DFT results

compound  space group  theory  enthalpy of mixing ΔH_mix from the C2/m end members Mg2Sb2O7 and Zn2Sb2O7 [meV per atom]
MgZnSb2O7  C2  r2SCAN-L  2.975